First-principles data

formula & space group & theory & result \\
\hline
La$_{5}$Si$_{3}$ & No. 140 & rev-vdW-DF2 & spin moment of La 0.00 μB \\
C15 LaRu$_{2}$ & - & vdW-DF-cx & spin moment of La 0.00 μB; spin moment of Ru 0.00 μB \\